We ran r2SCAN meta-GGA on SnCo4Se8 [#216] and found that its avg. Bader vol. (Co) is 10.7 Å^3, its avg. Bader vol. (Sn) is 22.4 Å^3 and its avg. Bader vol. (Se) is 25.8 Å^3. We ran r2SCAN meta-GGA on Au3MoTi4 [#123] and found that its avg. Bader vol. (Ti) is 10.7 Å^3, its avg. Bader vol. (Mo) is 20.3 Å^3 and its avg. Bader vol. (Au) is 23.8 Å^3. When Mn2Ni3Li5O10 [#2] is calculated with r2SCAN+U, the avg. Bader vol. (Li) is 2.8 Å^3, the avg. Bader vol. (Ni) is 8.0 Å^3, the avg. Bader vol. (Mn) is 6.6 Å^3 and the avg. Bader vol. (O) is 11.8 Å^3. We ran r2SCAN meta-GGA on SnInPt5 [#123] and found that its avg. Bader vol. (Pt) is 18.9 Å^3, its avg. Bader vol. (In) is 12.7 Å^3 and its avg. Bader vol. (Sn) is 15.5 Å^3. When CoCaOS [#186] is calculated with r2SCAN meta-GGA, the avg. Bader vol. (Ca) is 12.6 Å^3, the avg. Bader vol. (Co) is 12.3 Å^3, the avg. Bader vol. (O) is 16.4 Å^3 and the avg. Bader vol. (S) is 25.2 Å^3. We ran r2SCAN+rVV10 on UScTe3 [#63] and found that its avg. Bader vol. (Sc) is 11.7 Å^3, its avg. Bader vol. (U) is 23.7 Å^3 and its avg. Bader vol. (Te) is 38.1 Å^3. When BiAl2BO6 [C2/c] is calculated with r2SCAN meta-GGA, the avg. Bader vol. (Bi) is 16.8 Å^3, the avg. Bader vol. (Al) is 3.7 Å^3, the avg. Bader vol. (B) is 1.1 Å^3 and the avg. Bader vol. (O) is 15.0 Å^3. We ran r2SCAN meta-GGA on ZnCu8 [#139] and found that its avg. Bader vol. (Cu) is 11.7 Å^3 and its avg. Bader vol. (Zn) is 11.5 Å^3. When Zn5Cu2La [#71] is calculated with r2SCAN meta-GGA, the avg. Bader vol. (La) is 22.5 Å^3, the avg. Bader vol. (Cu) is 15.8 Å^3 and the avg. Bader vol. (Zn) is 16.1 Å^3. When Ag3Y2Si [#69] is calculated with r2SCAN meta-GGA, the avg. Bader vol. (Y) is 16.2 Å^3, the avg. Bader vol. (Ag) is 24.0 Å^3 and the avg. Bader vol. (Si) is 23.8 Å^3. When TaMn2Sr3O9 [#164] is calculated with r2SCAN+U, the avg. Bader vol. (Sr) is 15.5 Å^3, the avg. Bader vol. (Mn) is 7.0 Å^3, the avg. Bader vol. (Ta) is 8.7 Å^3 and the avg. Bader vol. (O) is 12.3 Å^3. We ran r2SCAN meta-GGA on Ag2SiF8 [C2/m] and found that its avg. Bader vol. (Ag) is 15.7 Å^3, its avg. Bader vol. (Si) is 2.3 Å^3 and its avg. Bader vol. (F) is 13.2 Å^3. When Ba8IrPdPt2 [Cmmm] is calculated with r2SCAN meta-GGA, the avg. Bader vol. (Ba) is 40.9 Å^3, the avg. Bader vol. (Ir) is 47.6 Å^3, the avg. Bader vol. (Pd) is 47.7 Å^3 and the avg. Bader vol. (Pt) is 47.6 Å^3. When ZrK2H6 [#40] is calculated with r2SCAN meta-GGA, the avg. Bader vol. (K) is 20.1 Å^3, the avg. Bader vol. (Zr) is 13.2 Å^3 and the avg. Bader vol. (H) is 10.9 Å^3. When InZnYTe3 [#62] is calculated with r2SCAN+rVV10, the avg. Bader vol. (Y) is 16.2 Å^3, the avg. Bader vol. (Zn) is 16.0 Å^3, the avg. Bader vol. (In) is 29.0 Å^3 and the avg. Bader vol. (Te) is 41.3 Å^3. When Fe2Pd3Cu3 [Immm] is calculated with r2SCAN meta-GGA, the avg. Bader vol. (Fe) is 11.2 Å^3, the avg. Bader vol. (Pd) is 15.9 Å^3 and the avg. Bader vol. (Cu) is 11.4 Å^3.